DFT results

| Compound | Symmetry | Functional | net spin moment [μB per atom] |
|---|---|---|---|
| Zn4Mn4Ba3As4Te5 | P42/mmc, #131 | r2SCAN+rVV10 | 0.00 |
| AgKF3 | Pnma, #62 | DFT (r2SCAN) | 0.00 |